Calculated properties

optB88-vdW on rev-vdW-DF2 geometries predicts that an ordered monolayer of the alkyne C6H10 (R-C≡CH → RCC* + ½ H2, R = butyl) on clean (110) facet of RuAl (areal density 3.19 nm⁻², 2-molecule supercell) (remark: not checked against measurements; r2SCAN+rVV10's magnetism here may be an artefact; noisy by about 0.05 eV) has a work function of the uncoated surface of 4.92 eV. optB88-vdW on rev-vdW-DF2 geometries gives an ordered monolayer of the carboxylic acid C7H6O2 (R-COOH → RCOO* + ½ H2, R = phenyl) on bare CoSi2(111), ending in a Si-Co-Si trilayer (areal density 4.1 nm⁻², 2-molecule supercell) (remark: not checked against measurements; noisy by about 0.05 eV) a work function of the uncoated surface of 5.32 eV. optB88-vdW on rev-vdW-DF2 geometries gives an ordered monolayer of the phosphonic acid C11H23O3P (R-PO(OH)2 → RPO3H* + ½ H2, R = undec-10-enyl) on pristine Pt(111) (areal density 5 nm⁻², 1-molecule supercell) (remark: not checked against measurements; noisy by about 0.05 eV) a work function of the uncoated surface of 5.99 eV. rev-vdW-DF2 gives an ordered monolayer of the alcohol C4H10O (R-OH → RO* + H*, R = butyl, H* on a surface anion) on bare RuO2(110) (5.1 molecules per nm², 2 per cell) (remark: not checked against measurements; r2SCAN+rVV10's magnetism here may be an artefact) a work function of the uncoated surface of 5.68 eV. optB88-vdW on rev-vdW-DF2 geometries gives an ordered monolayer of the thiol C12H26S (R-SH → RS* + ½ H2, R = dodecyl) on bare (001) face of tetragonal W₂N adopting the β-Mo₂N structure (areal density 5.46 nm⁻², 1-molecule supercell) (remark: not checked against measurements; noisy by about 0.05 eV) a work function of the uncoated surface of 4.24 eV. optB88-vdW on rev-vdW-DF2 geometries gives an ordered monolayer of the thiol C7H8S (R-SH → RS* + ½ H2, R = benzyl) on pristine Al(111) (areal density 3.63 nm⁻², 1-molecule supercell) (remark: not checked against measurements; noisy by about 0.05 eV) a work function of the uncoated surface of 4.23 eV. optB88-vdW on rev-vdW-DF2 geometries predicts that an ordered monolayer of the carboxylic acid C12H24O3 (R-COOH → RCOO* + ½ H2, R = 11-hydroxyundecyl) on pristine Rh(111) (areal density 4.02 nm⁻², 1-molecule supercell) (remark: not checked against measurements; noisy by about 0.05 eV) has a work function of the uncoated surface of 5.46 eV. optB88-vdW on rev-vdW-DF2 geometries gives an ordered monolayer of the sulfonic acid C18H38O3S (R-SO3H → RSO3* + ½ H2, R = octadecyl) on bare Ir(111) (3.93 molecules per nm², 1 per cell) (remark: not checked against measurements; noisy by about 0.05 eV) a work function of the uncoated surface of 5.77 eV. optB88-vdW on rev-vdW-DF2 geometries gives an ordered monolayer of the alkyne C12H5F17 (R-C≡CH → RCC* + ½ H2, R = 1H,1H,2H,2H-perfluorodecyl) on bare Ta(110) (3.26 molecules per nm², 1 per cell) (remark: not checked against measurements; noisy by about 0.05 eV) a work function of the uncoated surface of 4.97 eV.